{"compound": "Co2NiAg", "space_group": "P4mm", "system": "(110)-oriented surface, 7.3 Å thin film", "method": "r2SCAN", "E_vac − E_F [eV]": 4.45}
{"compound": "Hf5SnSb2", "space_group": "I4/mcm", "system": "(101) surface, 10.0 Å film", "method": "HSE06", "E_vac − E_F [eV]": 3.90}
{"compound": "TiPtGe2", "space_group": "Pmc2_1", "system": "(010)-oriented surface, 19.3 Å thin film", "method": "PBEsol", "E_vac − E_F [eV]": 4.88}
{"compound": "SnSbTe3", "space_group": "P2_1/m", "system": "2D form, 2-layer slab", "method": "rVV10", "E_vac − E_F [eV]": 5.09}
{"compound": "Hf2Ta3", "space_group": "C2/m", "system": "(001)-oriented surface, 8.7 Å thin film", "method": "HSE06", "E_vac − E_F [eV]": 3.37}
{"compound": "PdNi2Sn4", "space_group": "R-3m", "system": "(0001)-oriented surface, 8.9 Å thin film", "method": "AM05", "E_vac − E_F [eV]": 3.79}
{"compound": "Sr2Ti2Bi2OF2", "space_group": "I4/mmm", "system": "(100) surface, 6.1 Å film", "method": "r2SCAN", "E_vac − E_F [eV]": 2.82}
{"compound": "TiCoNiZn", "space_group": "F-43m", "system": "(110)-oriented surface, 4.1 Å thin film", "method": "LDA", "E_vac − E_F [eV]": 4.51}
{"compound": "Ga3Al2PSb4", "space_group": "R3m", "system": "(11-20)-oriented surface, 6.4 Å thin film", "method": "PBEsol", "E_vac − E_F [eV]": 4.90}
{"compound": "RhCoNiAl3", "space_group": "P4mm", "system": "(110)-oriented surface, 4.1 Å thin film", "method": "r2SCAN", "remark": "doubtful", "E_vac − E_F [eV]": 4.82}
{"compound": "HfTi4C5", "space_group": "I4/mmm", "system": "(110)-oriented surface, 4.4 Å thin film", "method": "HSE06", "E_vac − E_F [eV]": 3.41}
{"compound": "La3RhAg2In3", "space_group": "P-62m", "system": "(10-10)-oriented surface, 19.5 Å thin film", "method": "HSE06", "E_vac − E_F [eV]": 2.66}
{"compound": "HfCu2", "space_group": "P6/mmm", "system": "(10-11)-oriented surface, 6.7 Å thin film", "method": "HSEsol", "E_vac − E_F [eV]": 3.95}
{"compound": "Y2Sc4Sn3O2", "space_group": "I4/mmm", "system": "(101)-oriented surface, 12.8 Å thin film", "method": "vdW-DF2", "E_vac − E_F [eV]": 3.39}
{"compound": "FeCoZn", "system": "thin film exposing the (110) face, ca. 10 Å thick, outermost cobalt exchanged for iridium", "method": "HSE06", "E_vac − E_F [eV]": 4.99}
{"compound": "LaRuNiAs2", "space_group": "P4/nmm", "system": "(100)-oriented surface, 6.4 Å thin film", "method": "HSE06", "E_vac − E_F [eV]": 4.03}
{"compound": "NbV6Mo2", "system": "thin film exposing the (001) face, about 9 Å thick, orientation given in the ordered crystal's axes, with tantalum in place of the outermost vanadium", "method": "HSE06", "E_vac − E_F [eV]": 3.53}
{"compound": "La2PdIn2", "space_group": "C2/m", "system": "(010)-oriented surface, 4.0 Å thin film", "method": "PBEsol", "E_vac − E_F [eV]": 3.46}
{"compound": "MgSc3Ni2", "space_group": "P4/mmm", "system": "(110)-oriented surface, 6.7 Å thin film", "method": "HSE06", "E_vac − E_F [eV]": 3.43}
{"compound": "SrCo2Ga2", "space_group": "I4/mmm", "system": "(100)-oriented surface, 6.2 Å thin film", "method": "r2SCAN", "E_vac − E_F [eV]": 3.46}
{"compound": "Ti5Sb", "space_group": "Cmmm", "system": "(010)-oriented surface, 6.5 Å thin film", "method": "r²SCAN+SOC", "E_vac − E_F [eV]": 4.56}
{"compound": "Ti4Nb2CN5", "space_group": "C2/m", "system": "(100)-oriented surface, 9.1 Å thin film", "method": "HSE06", "E_vac − E_F [eV]": 3.02}
{"compound": "VMn5Ga4", "space_group": "P4/mmm", "system": "(110)-oriented surface, 8.0 Å thin film", "method": "LDA", "remark": "doubtful", "E_vac − E_F [eV]": 4.79}
{"compound": "ScZrPSe", "space_group": "R3m", "system": "(11-20) surface, 5.5 Å film", "method": "PBEsol", "E_vac − E_F [eV]": 3.60}